Task: estimate the optB88-vdW//rev-vdW-DF2 result for cyclo[CH2CH2CHCHCH2CHCHCH]* + * → cyclo[CH2CHCHCH2CHCHCHCH]* + H* over Cu(111) (remark: the same calculation in rev-vdW-DF2 missed its lab check).
Answer: activation barrier from the adsorbed reactant 0.99 eV